Simulation summary

near-interface O vacancy in SiO₂/Si(110), distance to interface 1 = 4.3 Å, in a-SiO₂, Si coordination number 2 by HISS (remark: one site in one model; one charge is only metastable; the same calculation in HSE06 missed its lab check) => ε(+2/+1) − E_VBM, Si -0.08 eV, ε(+2/0) − E_VBM, Si -1.13 eV, ε(+1/0) − E_VBM, Si -2.18 eV
near-interface O vacancy in HfSiO₄/Si(001), in amorphous HfSiO₄, 2.7 Å from interface 1 (HfSiO₄ on the top Si(001) surface), site bonded to 2 Hf and 1 Si by HSE06 hybrid DFT (remark: one site in one model; one charge is only metastable; includes a wider rearrangement of the stack; not converged with the cell's size; a lower structure may be missing; this method missed its lab check) => ε(+2/+1) − E_VBM, Si 1.14 eV, separation of the Si conduction-band bottom from the +2/+1 charge-state transition level, E_CBM − ε -0.01 eV, (+2/+1) charge transition level above the VBM of amorphous HfSiO₄ 3.96 eV, conduction band minimum of amorphous HfSiO₄ minus the (+2/+1) charge transition level 1.94 eV
interstitial B near the interface of Si4O5N2 on Si(001), 0.5 Å into the amorphous Si4O5N2 from interface 2, bonded to 1 O + 2 Si at charge +1, bonded to 1 N + 1 O + 1 Si at charge -1 by HSE06 hybrid DFT (remark: one site in one model; includes a wider rearrangement of the stack; its depth differs with its charge; this method missed its lab check) => ε(+1/-1) − E_VBM, Si 1.11 eV, separation of the Si conduction-band bottom from the +1/-1 charge-state transition level, E_CBM − ε 0.02 eV, (+1/-1) charge transition level above the VBM of amorphous Si₄O₅N₂ 3.34 eV, conduction band minimum of amorphous Si₄O₅N₂ minus the (+1/-1) charge transition level 2.66 eV